First-principles data

substitutional P at the Mo site 5.0 Å below the Si-terminated (112) surface of tetragonal MoSi2 | rev-vdW-DF2 | vertical position of P above the clean surface's outermost atoms: -4.85 Å | off-site displacement of P: 0.71 Å | distance from the phosphorus atom to its nearest silicon neighbor: 2.26 Å | distance from the phosphorus atom to its nearest molybdenum neighbor: 2.74 Å | Bader effective charge of P: -0.90 e | maximum relaxation distance of any host atom: 0.34 Å
P in place of one N atom 4.8 Å below the N-terminated ε-TaN(10-11) surface | rev-vdW-DF2 | vertical position of P above the clean surface's outermost atoms: -4.78 Å | off-site displacement of P: 0.11 Å | distance from the phosphorus atom to its nearest tantalum neighbor: 2.25 Å | Bader effective charge of P: -1.16 e | maximum relaxation distance of any host atom: 0.29 Å